MnNiTe2 in P-3m1, No. 164 by r²SCAN (remark: doubtful) → density of states within about 0.2 eV of the Fermi level 0.372 states/eV per atom, mean Fermi velocity 4.349 10⁵ m/s, spin polarisation near the Fermi level 62.66 %, largest spin moment on one atom 3.884 μB
FeBr2 (iron(II) bromide), atomically thin sheet by GGA-PBEsol → density of states within about 0.2 eV of the Fermi level 0.851 states/eV per atom, spin polarisation near the Fermi level -100 %, largest spin moment on one atom 3.450 μB